DFT results

Within r2SCAN+rVV10, the band of the O-H stretch of weakly hydrogen-bonded OH bonded to Si (one mode per cell) at the reacting site before the step La-O-H* + Hf(NMe2)4 → La-O-Hf(NMe2)3* + HNMe2 (earlier: LaCp3 binds at O-H and loses Cp as CpH, then H2O replaces the grafted group's Cp with OH, releasing CpH (twice)) on α-cristobalite SiO2(101) with 4.9 single silanols per nm² (1.6 nm² cell) (remark: not checked against measurements; other bonds also changed, which the equation doesn't show) is found to have an infrared intensity (per cell, field normal to the surface) of 14 km/mol.